First-principles data

CuMgO6Zn4 (space group #156), P = 4 GPa | DFT (PBE) | change in volume -2.912 %
Ti3VO8 (space group P-4m2), at 2.5 GPa | DFT (PBE) | change in volume -1.442 %
h-BN (space group #194), P = 1.5 GPa | r2SCAN+rVV10 | change in volume -3.289 %
Sn2GeC (space group P-4m2), at 6 GPa | DFT (PBE) | change in volume -7.034 %
MnPtNi6 (space group P4/mmm), at 10 GPa | DFT (PBE) | change in volume -4.796 %
N5Nb3V2 (space group #166), P = 6 GPa | DFT (PBEsol) | change in volume -1.731 %
Bi2Ga4PSb (space group #121), P = 0.5 GPa | DFT (PBEsol) | change in volume -0.936 %
C7PbSi4 (space group #174), P = 2 GPa | PBE+D3(BJ) | change in volume -4.226 %